When hexagonal Fe₂Si (P6₃/mmc) is calculated with DFT (PBEsol), the formation energy is -0.34 eV/atom. Experiment gives Fe2Si (phase not stated) a formation enthalpy of -77.9 kJ/mol.